DFT results

* diamond cubic Si (Fd-3m), Pt on Si's site next to Sb on Si's site, charge 0, spin 1/2, about Cs symmetry, nucleus: Si with 4 Si at 2.35 to 2.36 Å, 5.91 Å from the atom with the most spin, mean of 2 alike: HSE06 hybrid DFT atomic spin population (Voronoi partitioning) 0.029 electrons, PAW-sphere s spin population of the atom 0.003 electrons, local p-channel spin population (PAW-sphere projection) 0.011 electrons, Nd↑ − Nd↓ in the atom's PAW sphere 0.001 electrons
* monoclinic hafnia, lanthanum substitutional on hafnium adjacent to a sulfur substitutional on oxygen, charge 0, spin 1/2, on the O site with 3 Hf at a mean 2.08 Å, about C1 symmetry, nucleus: Hf with 6 O at 2.05 to 2.20 Å and 1 S at 2.49 Å, 2.49 Å from the atom with the most spin: PBEsol on HSE06 geometries (remark: this charge is never the stable one) atomic spin population (Voronoi partitioning) 0.005 electrons